Simulation summary

formula & space group & functional & atomic volume [A^3/atom] \\
\hline
Ba3Cu2Cd2Sb4 & P-3m1 & r2SCAN+rVV10 & 30.2 \\
AcSrZn$_{2}$ & Fm$\bar{3}$m, no. 225 & r²SCAN & 29.4 \\
Ti2Ga2Al & Cmc21 & r²SCAN & 15.8 \\
Mo$_{6}$Nb$_{2}$VW$_{3}$ & Immm, no. 71 & r²SCAN & 15.8 \\
C$_{8}$H$_{4}$FNO$_{2}$ & P2$_{1}$/c, no. 14 & r2SCAN+rVV10 & 10.1 \\
Br$_{4}$FeLiTl & I$\bar{4}$, no. 82 & r2SCAN+U+rVV10 & 30.7 \\
As$_{4}$Ni$_{3}$PdTi$_{3}$ & Pm, no. 6 & r²SCAN & 15.0 \\
GaHfPt$_{2}$ & Fm$\bar{3}$m, no. 225 & r²SCAN & 16.6 \\